Computed values

Task: estimate the r2SCAN+U+rVV10 result for triclinic RbTi2Br8 (space group P-1, no. 2).
Answer: nearest neighbours (Ti–Br) 2.37 Å and nearest neighbours (Rb–Br) 3.74 Å

Task: estimate the DFT-r2SCAN result for tetragonal Zr2NbGa (space group P4/mmm, no. 123).
Answer: nearest neighbours (Zr–Ga) 2.96 Å and nearest neighbours (Zr–Nb) 2.96 Å